First-principles data

| Compound | Case | Method | Result |
|---|---|---|---|
| La-doped monoclinic ZrO$_{2}$ (P21/c) with La on 6.25% of cation sites and charge-compensating vacancies on 1.56% of O sites | polar-phase (111) in-plane lattice, ε$_{∥}$ = +2%, this phase in its lowest-energy epitaxial orientation, single quasirandom Zr$_{30}$La$_{2}$O$_{63}$ supercell | r2SCAN+rVV10 | volume per cation site 34.60 Å³; mean in-plane stress (positive if tensile) -1.4 GPa |
| calcium-doped ZrO$_{2}$ in the polar Pca2_1 phase, Ca on 3.12% of cation sites with compensating V_O on 1.56% of O sites | -2% biaxially strained (111) film, disorder represented by a single Zr$_{31}$CaO$_{63}$ SQS, concerted polarization flip via Pbcm as the oxygens pass between cations from one side of their plane to the other | r2SCAN+rVV10 | volume per cation site (at the transition state) 32.76 Å³; theoretical band gap (at the transition state) 3.7 eV |
| Ce-substituted polar orthorhombic HfO$_{2}$ (6.25% of cation sites) with plane-by-plane dopant filling of adjacent cation planes normal to the Pca2_1 c axis | free of stress, Hf$_{30}$Ce$_{2}$O$_{64}$ per cell, coherent 180° polarization switching through the tetragonal (t) phase | r2SCAN+rVV10 | volume per cation site (at the transition state) 33.59 Å³; theoretical band gap (at the transition state) 2.6 eV |
| monoclinic (P21/c) Hf0.5Zr0.5O2 with Y on 6.25% of the cation sites and compensating vacancies on 1.56% of the O sites | clamped to the polar phase's (001) plane at -3% biaxial strain, in its own lowest orientation, one quasi-random Hf15Zr15Y2O63 cell | r2SCAN+rVV10 | volume per cation site 33.68 Å³; mean in-plane stress (positive if tensile) -14.5 GPa |
| lutetium and niobium co-doped tetragonal-phase ZrO$_{2}$ (P42/nmc), at 12.5% and 12.5% of cation sites, respectively | fully relaxed, single Zr$_{24}$Lu$_{4}$Nb$_{4}$O$_{64}$ SQS | r2SCAN+rVV10 | volume per cation site 33.75 Å³ |
| Ga/Ta co-substituted Pca2₁ ZrO$_{2}$ (Ga on 6.25% of cation sites, Ta on 6.25% of cation sites) | cell relaxed to zero stress, single Zr$_{28}$Ga$_{2}$Ta$_{2}$O$_{64}$ SQS, lowest-energy polarization inversion path found with no imposed uniformity, 32 f.u. | r2SCAN+rVV10 | volume per cation site (at the transition state) 33.94 Å³; theoretical band gap (at the transition state) 4.4 eV |
| wurtzite AlN with Zn on 16.7% of the cation sites and Zr on 16.7% of the cation sites | stress-free, one quasi-random Al32Zn8Zr8N48 cell, uniform polarization reversal through the layered hexagonal structure | r2SCAN+rVV10 | volume per cation site (at the transition state) 21.71 Å³; c/a ratio (at the transition state) 1.291; theoretical band gap (at the transition state) 0.8 eV |
| polar orthorhombic HfO$_{2}$ with Si substituting for 6.25% of the cations | -1% biaxially strained (001) film, disorder represented by a single Hf$_{30}$Si$_{2}$O$_{64}$ SQS, concerted polarization flip via Pbcm as the oxygens pass between cations from one side of their plane to the other | r2SCAN+rVV10 | volume per cation site (at the transition state) 31.94 Å³; theoretical band gap (at the transition state) 4.7 eV |
| Hf$_{0.5}$Zr$_{0.5}$O$_{2}$ in the tetragonal P42/nmc structure with Gd replacing 6.25% of the cations, charge-balanced by vacancies on 1.56% of the O sites | fully relaxed, single Hf$_{15}$Zr$_{15}$Gd$_{2}$O$_{63}$ SQS | r2SCAN+rVV10 | volume per cation site 33.61 Å³ |
| wurtzite AlN doped with 41.7% Sc on the cation sites | (0001) film, equibiaxial strain +3%, one SQS realization (Al$_{28}$Sc$_{20}$N$_{48}$), lowest unconstrained path found for polarization switching in 48 f.u. | r2SCAN+rVV10 | volume per cation site (at the transition state) 22.99 Å³; c/a ratio (at the transition state) 1.342; theoretical band gap (at the transition state) 2.0 eV |
| wurtzite Al$_{0.67}$Sc$_{0.33}$N doped with 8.33% La on the cation sites | (0001) film, equibiaxial strain -3%, one SQS realization (Al$_{28}$Sc$_{16}$La$_{4}$N$_{48}$), lowest unconstrained path found for polarization switching in 48 f.u. | r2SCAN+rVV10 | volume per cation site (at the transition state) 24.29 Å³; c/a ratio (at the transition state) 1.666; theoretical band gap (at the transition state) 2.8 eV |
| layered hexagonal (held flat) AlN with Sc on 4.17% of the cation sites | stress-free, one quasi-random Al46Sc2N48 cell | r2SCAN+rVV10 | volume per cation site 19.67 Å³; c/a ratio 1.255 |